perfect crystal of C11b MoSi2, pulled normal to (103) at 0 K with the lateral lattice held and no shear, in its smallest cell, which allows no slip by r2SCAN -> mean lateral stress at the highest normal stress, tension positive 8.4 GPa
N interstitial at the Σ5 (210)[001] symmetric tilt GB in fcc Cu, one N atom per 0.14 nm² of boundary, pulled along its normal at 0 K with the lateral lattice held, 30-site bicrystal 3.6 Å across at its narrowest with boundaries 12 Å apart by r2SCAN (remark: a rearranged structure's, as it gave way in part first, so it may depend much on the loading steps) -> mean lateral stress at the highest normal stress, tension positive 9.6 GPa, τ on the boundary plane at the highest normal stress 0.0 GPa